crystal, system, method, remark, result
TaS2 contact on SiGe(001), -, r2SCAN with HSE06 band edges, this method failed its lab check, electron barrier 0.90 eV; hole barrier 0.13 eV
cubic NbN(100) on a rhombohedral CaCO3(21-34) substrate, -, r2SCAN+rVV10, -, shortest distance across 2.19 Å; interface dipole 0.59 eV
amorphous Al0.8P0.2O1.7 on Si, -, dielectric-dependent PBE0, a learned potential made the glass; this method failed its lab check, calculated insulator gap 8.116 eV
a-SiO2/largely crystalline HfO2 stack with a dipole layer of 75% Sr/25% Zr oxide, -, r²SCAN, a learned potential made the glass, threshold shift -1.057 V; added thickness 2.513 Å; energy per cation from its crystalline oxide -0.804 eV
I4/mmm MoSi2(001) on Pmn21 Ag3AsS4(010), -, r2SCAN+rVV10 with HSE06 band edges, this method failed a lab check: a barrier's change between two metals on one substrate, electron barrier 0.57 eV; hole barrier 1.02 eV
GaSe monolayer/TiTe2, -, r2SCAN+rVV10 with HSE06 band edges, "this method failed a lab check: a barrier's change between two contacts, against spectra", electron barrier 1.547 eV; hole barrier 1.441 eV
Si–amorphous HfN0.19O1.71 interface, -, dielectric-dependent PBE0, a learned potential made the glass; this method failed its lab check, calculated insulator gap 5.297 eV
VNi2 on Si(001), -, r²SCAN, -, interface energy -0.09 J/m²
D03 LaMg3(110) on a hexagonal Ru7B3(11-20) substrate, -, r2SCAN+rVV10, -, work of separation 3.72 J/m²; shortest distance across 2.37 Å; contact potential -1.21 eV
IrSn contact on AlGaSb2(001), -, r2SCAN with HSE06 band edges, this method failed its lab check, electron barrier 0.42 eV; hole barrier 0.43 eV
Ag(111) on top of TaSi2(0001), -, r2SCAN+rVV10, -, work of separation 2.21 J/m²; work of adhesion (at most twice the metal's surface energy) 2.21 J/m²; contact angle 38 degrees; spacing 2.26 Å
monolayer WSi2N4 on NbS2, -, r2SCAN+rVV10 with HSE06 band edges, "this method failed a lab check: a barrier's change between two contacts, against spectra", electron barrier 2.378 eV; hole barrier 0.317 eV
Hf_Ge or Hf_Si at the SiO2/Si0.75Ge0.25(001) interface, 2D concentration of 1.66×10¹⁴ atoms per cm², r²SCAN, energies inside the oxide are probably several eV too high; a lone dopant may differ; an idealized interface; this method failed its lab check, "energy relative to the main interface site (in place of Si, in the interior of Si0.75Ge0.25) 3.55 eV; energy relative to the main interface site (in place of Si, in the sixth atomic layer of Si0.75Ge0.25) 3.50 eV; energy relative to the main interface site (in place of Ge, in the third atomic layer of Si0.75Ge0.25) 3.40 eV; energy relative to the main interface site (in place of Si, in the first atomic layer of Si0.75Ge0.25) 1.21 eV; energy relative to the main interface site (in place of Si, in the interface) 0.00 eV; energy relative to the main interface site (in place of Si, in the interior of SiO2) 0.01 eV"
fluorite-type NiSi2(110) on tetragonal InGaSb2(100) [zincblende (110)], -, r2SCAN+rVV10 with HSE06 band edges, this method failed a lab check: a barrier's change between two metals on one substrate, electron barrier 0.02 eV; hole barrier 0.09 eV
"Sr5Si3 contact on Si(001), with Ge segregated at the interface", -, r2SCAN with HSE06 band edges, this method failed its lab check, electron barrier 0.17 eV; hole barrier 0.94 eV
Pbam PbZrO3(100) on F-43m CdTe(110), -, r2SCAN+rVV10 with HSE06 band edges, -, valence offset (film less substrate) -0.37 eV; conduction offset (film less substrate) 1.87 eV
ZnTe–Mg0.375Cd0.625Se heterointerface grown on ZnTe(001), -, HSE06 with spin–orbit coupling, -, electron barrier from the first layer into the second -0.980 eV; hole barrier from the first layer into the second 1.050 eV; calculated first layer's gap 1.989 eV; calculated second layer's gap 2.059 eV
R-3m RbDyO2(10-11) on F-43m ZnSe(110), -, r2SCAN+rVV10 with HSE06 band edges, 4f levels left out, valence offset (film less substrate) -0.65 eV; conduction offset (film less substrate) 2.05 eV
TaB contact on InP(001), -, r2SCAN with HSE06 band edges, this method failed its lab check, electron barrier 0.47 eV; hole barrier 0.86 eV
film of tetragonal CuGaSe2(103) on orthorhombic Sr3Sn2O7(001), -, r2SCAN+rVV10 with HSE06 band edges, -, valence offset (film less substrate) 2.57 eV; conduction offset (film less substrate) -0.20 eV
"film of tetragonal Si3Ge(112) [diamond structure (110)] on tetragonal InGaP2(100) [zincblende (110)], fit 2", -, r2SCAN+rVV10 with dielectric-dependent hybrid r2SCAN band edges, not checked against measurements, valence offset (film less substrate) 0.43 eV; conduction offset (film less substrate) -0.67 eV
Sb(0001) on top of Ta2O5(111), -, r2SCAN+rVV10 with HSE06 band edges, -, electron barrier 1.47 eV
cubic CdS(110) on a tetragonal Bi2O2Se(103) substrate, -, r2SCAN+rVV10, -, work of separation 0.73 J/m²; shortest distance across 2.24 Å; interface dipole 0.52 eV
β-Al0.25In0.25Ga1.5O3–β-Ga2O3 heterointerface grown on β-Al0.25Ga1.75O3(010), -, a dielectric-dependent hybrid with spin–orbit coupling, -, electron barrier from the first layer into the second 0.009 eV; calculated first layer's gap 5.039 eV; calculated second layer's gap 5.107 eV